DFT results

Formula; Symmetry; Method; Computed band gap [eV]
TaHf2Mg3N6; #12; r2SCAN; 0.00
InSbBr6; #5; HSE06; 2.95